DFT results

Q: What does r²SCAN give for MgZnSi2O6 (P3m1) (on the lattice of CdZnSi2O6)?
A: The mean nearest-neighbor separation is 1.811 Å and the average distance from the Mg site to its 6 nearest neighbors is 2.168 Å.

Task: estimate the r²SCAN result for ordered Zr2PtZn0.75Hg0.25 (#71) (biaxially strained by +3% in the (001) plane, cell otherwise fixed).
Answer: mean nearest-neighbor separation 2.875 Å, shortest Pt nearest-neighbour distance 2.792 Å and maximum first-shell bond length around platinum 3.291 Å

Q: What does HSE give for Cu6SnMoS8 (#216) (shear strain of +1.8% between the [110] and [001] directions)?
A: The mean nearest-neighbor separation is 2.300 Å, the shortest Cu nearest-neighbour distance is 2.319 Å and the maximum first-shell bond length around copper is 2.331 Å.

Task: estimate the r2SCAN+D3(BJ) result for 1T-NbS2 (#164) (under uniaxial strain of +2% in the [11-20] direction, other dimensions fixed).
Answer: mean nearest-neighbor separation 2.472 Å, shortest S nearest-neighbour distance 2.472 Å and maximum first-shell bond length around sulfur 2.481 Å

Task: estimate the GGA-PBEsol result for Pd3CoPtNi5 (#6) (constrained to the Fe3CoPtNi5 lattice).
Answer: mean nearest-neighbor separation 2.435 Å and average distance from the Pd site to its 12 nearest neighbors 2.528 Å

Task: estimate the GGA-PBEsol result for ScTaO4 (#65) (under uniaxial strain of +2% in the [010] direction, other dimensions fixed).
Answer: mean nearest-neighbor separation 2.001 Å, shortest Sc nearest-neighbour distance 2.071 Å and maximum first-shell bond length around scandium 2.201 Å

Q: What does GGA-PBEsol give for Co2Rh2NiAg (#38) (constrained to the Co2Cu2NiAg lattice)?
A: The mean nearest-neighbor separation is 2.468 Å and the average distance from the Rh site to its 12 nearest neighbors is 2.555 Å.

Q: What does r²SCAN give for Y5Nb2O12 (#12) (biaxially strained by +2% in the (001) plane, cell otherwise fixed)?
A: The mean nearest-neighbor separation is 2.146 Å, the shortest Y nearest-neighbour distance is 2.273 Å and the maximum first-shell bond length around yttrium is 2.468 Å.

Task: estimate the r²SCAN result for BaZnCdGa2 (#44) (constrained to the BaZnInGa2 lattice).
Answer: mean nearest-neighbor separation 2.849 Å and average distance from the Cd site to its 4 nearest neighbors 2.747 Å

Q: What does GGA-PBEsol give for FeRh4ZnCd2 (P4/mmm) (on the lattice of FeRh4ZnIn2)?
A: The mean nearest-neighbor separation is 2.666 Å and the average distance from the Cd site to its 8 nearest neighbors is 2.671 Å.

Q: What does r²SCAN give for SrHg2Ga2 (#129) (biaxially strained by +2% in the (110) plane, cell otherwise fixed)?
A: The mean nearest-neighbor separation is 2.888 Å, the shortest Ga nearest-neighbour distance is 2.689 Å and the maximum first-shell bond length around gallium is 2.795 Å.

Task: estimate the r²SCAN result for gamma-Au9In4 (biaxially strained by +3% in the (001) plane, cell otherwise fixed).
Answer: mean nearest-neighbor separation 2.846 Å, shortest In nearest-neighbour distance 2.803 Å and maximum first-shell bond length around indium 3.338 Å

Task: estimate the HSE result for Rb2SbSeCl5 (#107) (shear strain of +3.38% between the [110] and [001] directions).
Answer: mean nearest-neighbor separation 2.706 Å, shortest Cl nearest-neighbour distance 2.454 Å and maximum first-shell bond length around chlorine 2.458 Å

Task: estimate the HSE result for BiGaCl6 (#148) (constrained to the BiAlCl6 lattice).
Answer: mean nearest-neighbor separation 2.417 Å and average distance from the Ga site to its 6 nearest neighbors 2.373 Å

Task: estimate the r²SCAN result for Hf4InGa (C2/m) (on the lattice of Ti4InGa).
Answer: mean nearest-neighbor separation 2.771 Å and average distance from the Hf site to its 12 nearest neighbors 2.928 Å

Q: What does GGA-PBEsol give for Mn3Si (P63/mmc) (on the lattice of Mn3Ge)?
A: The mean nearest-neighbor separation is 2.505 Å and the average distance from the Si site to its 12 nearest neighbors is 2.542 Å.

Q: What does r²SCAN give for RhSi2 (#225) (constrained to the RhGe2 lattice)?
A: The mean nearest-neighbor separation is 2.549 Å and the average distance from the Si site to its 4 nearest neighbors is 2.549 Å.

Q: What does HSE give for Cs2K4I5Br (#38) (shear strain of +1.8% between the [001] and [010] directions)?
A: The mean nearest-neighbor separation is 3.514 Å and the shortest K nearest-neighbour distance is 3.298 Å.

Q: What does r²SCAN give for ordered Sr0.5Ca0.5NiAl3 (#38) (constrained to the SrCaPt2Al6 lattice)?
A: The mean nearest-neighbor separation is 2.612 Å and the average distance from the Ni site to its 5 nearest neighbors is 2.464 Å.

Q: What does r²SCAN give for BaSrHgGe (F-43m) (on the lattice of BaSrHgSn)?
A: The mean nearest-neighbor separation is 3.575 Å and the average distance from the Ge site to its 8 nearest neighbors is 3.575 Å.

Q: What does r²SCAN give for Pt6ZnSb (P4/mmm) (+2.4% biaxial strain in the (001) plane, other dimensions held)?
A: The mean nearest-neighbor separation is 2.809 Å, the shortest Zn nearest-neighbour distance is 2.788 Å and the maximum first-shell bond length around zinc is 2.873 Å.

Task: estimate the r²SCAN result for NbPt (P2/m) (+1.12% shear strain between [001] and [010]).
Answer: mean nearest-neighbor separation 2.795 Å, shortest Nb nearest-neighbour distance 2.794 Å and maximum first-shell bond length around niobium 2.997 Å

Task: estimate the HSE result for Cs3SO4H (P-43m) (on the lattice of Cs3SO4F).
Answer: mean nearest-neighbor separation 2.145 Å and average distance from the H site to its 6 nearest neighbors 2.982 Å

Task: estimate the r²SCAN result for Sc3ZnC (Cmcm) (on the lattice of Sc3ZnO).
Answer: mean nearest-neighbor separation 2.362 Å and average distance from the C site to its 6 nearest neighbors 2.250 Å

Q: What does GGA-PBEsol give for ZrMn6GaPb5 (P-6m2) (on the lattice of ZrMn6GaGe5)?
A: The mean nearest-neighbor separation is 2.502 Å and the average first-shell bond length around the Pb site is 2.557 Å.

Q: What does r²SCAN give for Ca2IrO4 (I4/mmm) (on the lattice of Sr2IrO4)?
A: The mean nearest-neighbor separation is 2.117 Å and the average distance from the Ca site to its 9 nearest neighbors is 2.708 Å.

Task: estimate the GGA-PBEsol result for Y6As2P3Te (#12) (constrained to the La6As2P3Te lattice).
Answer: mean nearest-neighbor separation 2.952 Å and average distance from the Y site to its 6 nearest neighbors 3.048 Å

Task: estimate the r2SCAN+rVV10 result for Pb2SeTe (Pmn21) (on the lattice of Sn2SeTe).
Answer: mean nearest-neighbor separation 2.938 Å and average distance from the Pb site to its 3 nearest neighbors 2.980 Å

Task: estimate the GGA-PBEsol result for RbErS2 (R-3m) (+2% uniaxial strain along [1-100], other dimensions held).
Answer: mean nearest-neighbor separation 2.875 Å, shortest Rb nearest-neighbour distance 3.286 Å and maximum first-shell bond length around rubidium 3.327 Å

Task: estimate the r²SCAN result for a sheet of TaS2 (-2.4% uniaxial strain in its plane, at right angles to a shortest lattice vector).
Answer: mean nearest-neighbor separation 2.451 Å, thickness excluding van der Waals radii 3.115 Å, shortest Ta nearest-neighbour distance 2.451 Å, maximum first-shell bond length around tantalum 2.476 Å and transverse in-plane strain ε_trans 0.906 %

Q: What does HSE06+D3 give for C34H16 (#14) (biaxially strained by -2.25% in the (001) plane, cell otherwise fixed)?
A: The mean nearest-neighbor separation is 1.196 Å, the shortest C nearest-neighbour distance is 1.080 Å and the maximum first-shell bond length around carbon is 1.456 Å.

Task: estimate the GGA-PBEsol result for MnFe3PtCo (#25) (constrained to the MnFe3PtPd lattice).
Answer: mean nearest-neighbor separation 2.499 Å and average distance from the Co site to its 12 nearest neighbors 2.567 Å